Calculated properties

Calculations on the (100) surface of BaSrF4 (Pmn21) (4.0 Å film) with GGA-PBE yield a surface energy γ of 0.30 J/m^2. With GGA-PBEsol, we obtain for the orthorhombic In2GaAs3 (100) surface (Imm2) (film 4.2 angstroms in thickness) a surface energy γ of 0.48 J/m^2. With MACE-MPA-0 (machine-learned potential), we obtain for the (100) surface of Ti4CN (C2/m) (4.5 Å film) a surface energy γ of 1.98 J/m^2. Calculations on the hexagonal CoAg (10-10) surface (P63/mmc) (film 9.2 angstroms in thickness) with EAM (force field) yield a surface energy γ of 1.02 J/m^2. Calculations on the (100) surface of FeB-type TiSi (Pnma) (12.9 Å film) with PET-OMAD-S (machine-learned potential) yield a surface energy γ of 2.49 J/m^2. With DFT-LDA, we obtain for the rhombohedral Si4C (11-20) surface (R3m) (film 3.5 angstroms in thickness) (remark: doubtful: it includes the strain energy of another functional's geometry) a surface energy γ of 0.83 J/m^2. With GGA-PBE, we obtain for the (111) surface of W (Im-3m) (3.6 Å film) (remark: doubtful: it includes the strain energy of another functional's geometry) a surface energy γ of 3.61 J/m^2. Measurements on W (bcc, Im-3m) find a mean surface energy of 2.8 J/m². Calculations on the (110) surface of BSb (F-43m) (5.5 Å film) with PET-OMAD-S (machine-learned potential) yield a surface energy γ of 1.27 J/m^2. Calculations on the (0001) surface of low quartz (SiO2) (film 9.1 angstroms in thickness) with WC (remark: doubtful: it includes the strain energy of another functional's geometry) yield a surface energy γ of 2.33 J/m^2. In experiments on SiO2 (quartz, P3121), the mean surface energy is 0.78 J/m² (powder). With WC, we obtain for the (11-20) surface of ZrNbBSi (R3m) (6.8 Å film) (remark: doubtful: it includes the strain energy of another functional's geometry) a surface energy γ of 2.62 J/m^2. With GGA-PBEsol, we obtain for the chalcopyrite CuInSe2 (110) surface (film 6.2 angstroms in thickness) (remark: doubtful: it includes the strain energy of another functional's geometry) a surface energy γ of 0.38 J/m^2. Calculations on the orthorhombic FeTeS (100) surface (Pmn21) (film 3.6 angstroms in thickness) with optB86b-vdW (remark: doubtful: it includes the strain energy of another functional's geometry) yield a surface energy γ of 0.95 J/m^2. Calculations on the rhombohedral MgSiN2 (11-20) surface (R-3m) (film 4.2 angstroms in thickness) with PET-MAD-S 1.6 (machine-learned potential) yield a surface energy γ of 2.88 J/m^2. Calculations on the β-KBiS2 (10-10) surface (film 7.2 angstroms in thickness) with PET-OMat-S (machine-learned potential) yield a surface energy γ of 0.45 J/m^2. With SevenNet-l3i5 (machine-learned potential), we obtain for the NaCl-type HfC (110) surface (film 9.9 angstroms in thickness) a surface energy γ of 3.11 J/m^2. In the lab, HfC (phase not stated) shows a mean surface energy of 1.825 J/m² (1773 K, multiphase equilibrium). With PET-MAD-S 1.6 (machine-learned potential), we obtain for the monoclinic HfO2 (010) surface (P21/c) (film 5.2 angstroms in thickness) a surface energy γ of 2.77 J/m^2.